First-principles data

Calculations on bis(cyclopentadienyl)dihydridomolybdenum adsorbed on a full inhibitor layer of aniline (bound by aniline → C6H6N* + ½ H2; 2.0 per nm²), less one molecule per cell, on bare W(110) (1.48 nm² cell, gas at 10 Pa) with transition-state theory on optB88-vdW//r2SCAN+rVV10 (remark: not checked against measurements; with estimated vibrations) yield a log10 of the equilibrium fractional coverage by the intact molecule, ignoring reactions (250 °C) of 0.0.
Calculations on MoO2Cl2 adsorbed on a full inhibitor layer of 1-hexyne (bound by BuCCH → C6H9* + ½ H2; 5.9 per nm²), less one molecule per cell, on Mo(110) (clean surface) (1.54 nm² cell, gas at 10 Pa) with transition-state theory on optB88-vdW//r2SCAN+rVV10 (remark: not checked against measurements; it binds more strongly between the inhibitors; with estimated vibrations) yield a log10 of the equilibrium fractional coverage by the intact molecule, ignoring reactions (400 °C) of -7.9.
With transition-state theory on HSE06-D3(BJ)//r2SCAN+rVV10, we obtain for (cyclopentadienyl)tris(dimethylamido)hafnium adsorbed on a full inhibitor layer of 1,2,4-triazole (bound by triazole + NH2* → C2H2N3* + NH3; 3.4 per nm²) on amorphous Si₃N₄ with 4.3×10¹⁴ cm⁻² NH₂ and 4.3×10¹⁴ cm⁻² NH (1.16 nm² cell, gas at 10 Pa) (remark: not checked against measurements; one patch of a glass that a learned potential made; the slab has a lower form; with estimated vibrations) a log10 of the equilibrium fractional coverage by the intact molecule, ignoring reactions (250 °C) of -9.6.
Calculations on tetrakis(dimethylamido)hafnium adsorbed on a full inhibitor layer of bis(dimethylamino)dimethylsilane (bound by SiMe2(NMe2)2 + H* → SiC4H12N* + C2H7N; 2.0 per nm²), less one molecule per cell, on a-TiO₂ with an OH site density of 4.1 sites/nm² (1.46 nm² cell, gas at 10 Pa) with transition-state theory on HSE06-D3(BJ)//r2SCAN+rVV10 (remark: not checked against measurements; one patch of a glass that a learned potential made; with estimated vibrations) yield a log10 of the equilibrium fractional coverage by the intact molecule, ignoring reactions (250 °C) of -0.5.
Calculations on tetrakis(tert-butoxo)hafnium adsorbed on a full inhibitor layer of aniline (bound by aniline → C6H6N* + ½ H2; 5.4 per nm²) on bare Cu(111) (1.48 nm² cell, gas at 10 Pa) with transition-state theory on optB88-vdW//r2SCAN+rVV10 (remark: not checked against measurements; with estimated vibrations) yield a log10 of the equilibrium fractional coverage by the intact molecule, ignoring reactions (250 °C) of -8.1.
Calculations on butanethiol adsorbed on a-SiO₂ with a Si-CH₃ coverage of 4.1 nm⁻² (1.45 nm² cell, gas at 10 Pa) with transition-state theory on rev-vdW-DF2//r2SCAN+rVV10 (remark: not checked against measurements; one patch of a glass that a learned potential made; the slab may have a lower form) yield a log10 of the equilibrium fractional coverage by the intact molecule, ignoring reactions (250 °C) of -8.1.
Calculations on tricarbonyl(trimethylenemethane)ruthenium adsorbed on a full inhibitor layer of ethanethiol (bound by EtSH → C2H5S* + ½ H2; 5.0 per nm²) on clean TiN (100) facet (1.78 nm² cell, gas at 10 Pa) with transition-state theory on r2SCAN+rVV10 (remark: not checked against measurements; its electronic state is in doubt; with estimated vibrations) yield a log10 of the equilibrium fractional coverage by the intact molecule, ignoring reactions (250 °C) of -10.4.
With transition-state theory on ωB97M-V//r2SCAN+rVV10, we obtain for Si3H8 adsorbed on H/Si(100)-(2×1) at one H per dimer atom (1.18 nm² cell, gas at 10 Pa) (remark: not checked against measurements) a log10 of the equilibrium fractional coverage by the intact molecule, ignoring reactions (250 °C) of -7.7.